{"compound": "sapphire (Al2O3)", "system": "(Zn_Al + V_Al) complex, charge -1, spin 3/2, about C1 symmetry", "method": "r2SCAN on HSE06 geometries", "remark": "the ground state is unsure", "total net spin on aluminum atoms [electrons]": -0.04, "total net spin on oxygen atoms [electrons]": 2.98, "total net spin on zinc atoms [electrons]": 0.06}